First-principles data

La3CuAg2 in Cmmm by r2SCAN meta-GGA → electrons per atom (filled shells, La 5d) 2.3, band centre from the Fermi level (filled shells, La 5d) -1.73 eV, electrons per atom (filled shells, La 4f) 0.2, band centre from the Fermi level (filled shells, La 4f) -1.41 eV, electrons per atom (filled shells, Cu 3d) 9.7, band centre from the Fermi level (filled shells, Cu 3d) -3.05 eV
Sn2W3V3 in No. 155 by r2SCAN meta-GGA → electrons per atom (filled shells, V 3d) 4.0, band centre from the Fermi level (filled shells, V 3d) -1.88 eV, electrons per atom (filled shells, W 5d) 5.1, band centre from the Fermi level (filled shells, W 5d) -2.62 eV, electrons per atom (filled shells, Sn 5s) 1.2, band centre from the Fermi level (filled shells, Sn 5s) -9.10 eV